First-principles data

| Crystal | Case | Method | Remark | Shortest Mo-Mo bond length at the adsorbate/surface interface [Å] | Minimum bond length from adsorbed-species nitrogen to surface molybdenum [Å] | Longest Mo-N bond length in the adsorbate [Å] | Longest C-N bond length in the adsorbate [Å] |
|---|---|---|---|---|---|---|---|
| Mo(N(CH₃)₂)3* on Mo(321) with a preadsorbed C coverage of 7.2 nm⁻² | 1.67 nm² cell | rev-vdW-DF2 | the surface itself rearranges | 2.85 | 2.13 | 2.30 | 1.48 |